Simulation summary

Q: What does RPBE give for Cr at the coincidence interface of Ru(0001) with Ta-terminated WC-type TaN(0001) (one solute atom per 1.01 nm², matched at 16:13 surface cells, rotated by 13.9°, TaN strained by 2.2% and 2.2%) (remark: the same calculation in r2SCAN missed its lab check; an idealized interface, with no sites tried inside the TaN; the conductor would break within itself first)?
A: The Rice-Wang strengthening energy per solute atom (positive = strengthening, negative = embrittling), solute remaining on the Ru surface is -0.36 eV.

Task: estimate the RPBE result for interstitial C at the (112)[1-10] symmetric tilt grain boundary in θ-CuAl2 (one solute atom per 0.83 nm²) (remark: not checked against measurements; may depend strongly on the coverage; the fracture surfaces are metastable).
Answer: Rice-Wang change in cleavage work per impurity atom (negative when embrittling), impurity at its minimum-energy site on either cleaved surface -0.09 eV

Task: estimate the r2SCAN result for Sn segregant at the Σ3 (111)[1-10] STGB in bcc W (one solute atom per 0.70 nm²) (remark: only its sign was checked against measurements).
Answer: Rice-Wang embrittlement energy per solute atom, signed negative for embrittlers and positive for cohesion enhancers, solute not redistributed after cleavage -1.81 eV and segregation-induced change in ideal work of fracture per unit area, solute staying at its as-cleaved site -0.42 J m⁻²

Task: estimate the r2SCAN result for W on the Si sublattice at the Σ5 (310)[001] symmetric tilt GB of CoSi2 with the fluorite structure (one solute atom per 0.89 nm²) (remark: not checked against measurements; the fracture surfaces are metastable; the host has moments that may be an artifact).
Answer: Rice-Wang change in cleavage work per impurity atom (negative when embrittling), impurity at its minimum-energy site on either cleaved surface -1.08 eV, Δ(2γ_int), solute at its most stable site on either fracture surface -0.19 J m⁻² and surface segregation energy from a substitutional site in bulk CoSi2, solute at its most stable site on either fracture surface (negative if bound) -1.73 eV

Task: estimate the PBEsol result for Cr solute at the Σ13 (510)/[001] symmetrical tilt grain boundary of bcc Mo (one solute atom per 0.76 nm²) (remark: only its sign in r2SCAN was checked against measurements).
Answer: Rice-Wang change in cleavage work per impurity atom (negative when embrittling), impurity at its minimum-energy site on either cleaved surface 0.23 eV

Task: estimate the PBEsol result for hafnium at the coincidence-lattice interface of copper (111) with the aluminum-terminated (0001) face of α-phase Al2O3 (one solute atom per 0.72 nm², matched at 13:4 surface cells, rotated by 13.9°, Al2O3 strained by -4.2% and -4.2%) (remark: the same calculation in r2SCAN missed its lab check; an idealized interface, with no sites tried inside the Al2O3; the cell's two interfaces act on each other across the thin layer; the fracture surfaces are metastable).
Answer: Rice-Wang strengthening energy per solute atom (positive = strengthening, negative = embrittling), solute remaining on the Cu surface 1.31 eV

Task: estimate the PBEsol result for Ni substituting for Si at the coincidence interface of Si-terminated CoSi2(111) with β-Si3N4(0001) (one solute atom per 0.49 nm², matched at 4:1 surface cells, rotated by 0°, Si3N4 strained by -1.2% and -1.2%) (remark: the same calculation in r2SCAN missed its lab check; an idealized interface, with no sites tried inside the Si3N4; depends on the coverage, as the cell is narrow; the fracture surfaces are metastable).
Answer: ΔW_sep per solute atom (Rice-Wang), solute on the CoSi2 fracture surface, negative for embrittlement -0.50 eV

Task: estimate the PBEsol result for B in place of Si at the coincident-lattice interface between the Si-terminated (111) face of CoSi2 and the N-terminated (000-1) face of wurtzite AlN (one solute atom per 1.10 nm², matched at 9:13 surface cells, rotated by 13.9°, AlN strained by 0.7% and 0.7%) (remark: the same calculation in r2SCAN missed its lab check; an idealized interface, with no sites tried inside the AlN; the conductor would break within itself first).
Answer: ΔW_sep per solute atom (Rice-Wang), solute on the CoSi2 fracture surface, negative for embrittlement 0.69 eV

Q: What does r2SCAN give for Ag substituting for Al at the Σ5 (310)[001] symmetric tilt grain boundary in RhAl with the CsCl structure (one solute atom per 0.84 nm²) (remark: not checked against measurements)?
A: The Rice-Wang embrittlement energy per solute atom, signed negative for embrittlers and positive for cohesion enhancers, solute not redistributed after cleavage is 0.10 eV, the segregation-induced change in ideal work of fracture per unit area, solute staying at its as-cleaved site is 0.02 J m⁻² and the E_seg^FS (substitutional in bulk RhAl → as-cleaved surface site, negative = bound) is -0.52 eV.

Task: estimate the RPBE result for Sb at the Σ5 (001) twist grain boundary in fcc Cu (one solute atom per 0.64 nm²) (remark: only its sign in r2SCAN was checked against measurements).
Answer: Rice-Wang change in cleavage work per impurity atom (negative when embrittling), impurity at its minimum-energy site on either cleaved surface -0.96 eV

Q: What does r²SCAN+rVV10 give for substitutional Co on a Si site at the C54 TiSi2(001)/bilayer graphene coincidence interface (one solute atom per 0.59 nm², matched at 1:4 surface cells, rotated by 0.1°, graphene strained by -2.8% and -3.4%, with a the shortest axis and c the longest) (remark: the same calculation in r2SCAN missed its lab check; an idealized interface, with no sites tried inside the graphene; the fracture surfaces are metastable)?
A: The ΔW_sep per solute atom (Rice-Wang), solute on the TiSi2 fracture surface, negative for embrittlement is -0.08 eV and the ΔW_sep/A, solute on the TiSi2 fracture surface is -0.02 J m⁻².

Task: estimate the r2SCAN result for substitutional Cu on Ir sites at the IrAl(110)/TaN(0001) interface (WC-type TaN, Ta-terminated) (one solute atom per 1.14 nm², matched at 9:16 surface cells, rotated by 5.9°, TaN strained by -0.4% and -4.2%) (remark: this method missed its lab check; an idealized interface, with no sites tried inside the TaN; the host has moments that may be an artifact; the conductor would break within itself first).
Answer: ΔW_sep per solute atom (Rice-Wang), solute on the IrAl fracture surface, negative for embrittlement -0.58 eV and ΔW_sep/A, solute on the IrAl fracture surface -0.08 J m⁻²